A top Zn atom (originally bonded to 5 F) carrying 2 NMe3 on ZnF2 (110) surface (1.65 nm² cell) was studied in r2SCAN+rVV10 (remark: a state may be metastable), where its Bader charge q of the zinc atom equals 1.37 e, its Q_Bader(ligands, total) equals 0.32 e, its outward shift of the Zn atom equals 2.45 Å, its shortest bond length between the Zn atom and the surface equals 1.95 Å and its remaining surface coordination of the Zn atom, ligands excluded equals 3.